crystal & case & method & remark & energy relative to the wurtzite film [meV per formula unit] \\
\hline
layered hexagonal AlN alloyed with Zn and Zr (16.7% and 16.7% of the cation sublattice, respectively), flat layers imposed & in-plane cell vectors of the wurtzite phase's (0001) plane scaled by -3% biaxial strain, one special quasi-random Al₃₂Zn₈Zr₈N₄₈ cell & LDA & not checked against measurements & 487.2 \\